Computed values

Y2CrNiGe4 (Amm2) was studied in r²SCAN (remark: not the ground state), where its DOS near E_F (about ±0.2 eV) equals 0.373 states/eV per atom, its spin polarization near the Fermi level equals -4.02 % and its maximum site-projected spin moment equals 3.339 μ_B.

PdPt7 (Fm-3m) (at 3 GPa) was studied in WC, where its DOS near E_F (about ±0.2 eV) equals 1.846 states/eV per atom.

CuPt2Sc (P4/mmm) (on the lattice of ScPt2Hg) was studied in vdW-DF3-opt2, where its DOS near E_F (about ±0.2 eV) equals 0.206 states/eV per atom and its Fermi velocity averaged over the Fermi surface equals 5.402 10⁵ m/s.

Within r²SCAN, InMgNiPt (F-43m) (+2% uniaxial strain along [111], other dimensions held) is found to have a DOS near E_F (about ±0.2 eV) of 0.512 states/eV per atom, a Fermi velocity averaged over the Fermi surface of 6.706 10⁵ m/s, a strain energy of 4.074 meV per atom and a uniaxial tensile stress (negative in compression) of 4.222 GPa.

Within GGA-PBEsol, S3SbSc4 (I4/mmm) is found to have a DOS near E_F (about ±0.2 eV) of 0.478 states/eV per atom.

Within HSE, Ru2Sn2Sr (I4/mmm) is found to have a DOS near E_F (about ±0.2 eV) of 0.254 states/eV per atom.

Ag2CuSn2 (I4mm) was studied in HSE, where its DOS near E_F (about ±0.2 eV) equals 0.304 states/eV per atom.

Within HSE, AsCa (P63/mmc) (started as NiAs type) is found to have a DOS near E_F (about ±0.2 eV) of 0.586 states/eV per atom and a Fermi velocity averaged over the Fermi surface of 6.277 10⁵ m/s.

AgAl2Co (Fm-3m) (at 7.5 GPa) was studied in GGA-PBEsol, where its DOS near E_F (about ±0.2 eV) equals 0.539 states/eV per atom and its Fermi velocity averaged over the Fermi surface equals 5.503 10⁵ m/s.

Ba6MgO2Pb (Fm-3m) (+2% biaxial strain in the (001) plane) was studied in HSE, where its DOS near E_F (about ±0.2 eV) equals 0.798 states/eV per atom, its strain energy equals 2.870 meV per atom and its direction-averaged in-plane stress σ_ip (positive for tension) equals 0.663 GPa.

AlGa3Hg2In2 (Immm) was studied in HSE, where its DOS near E_F (about ±0.2 eV) equals 0.341 states/eV per atom.

Au6MgPd (I4/mmm) was studied in v2-sregTM, where its DOS near E_F (about ±0.2 eV) equals 0.304 states/eV per atom.